Calculated properties

Cs$_2$MnSnSe$_4$ (Fddd)
functional: r2SCAN+rVV10
5p orbital population per Cs atom (occupied states): 6.0
Cs 5p-band center vs. VBM (occupied states): -8.16 eV
3d orbital population per Mn atom (occupied states): 5.3
Mn 3d-band center vs. VBM (occupied states): -2.40 eV
5s orbital population per Sn atom (occupied states): 1.2
Sn 5s-band center vs. VBM (occupied states): -8.01 eV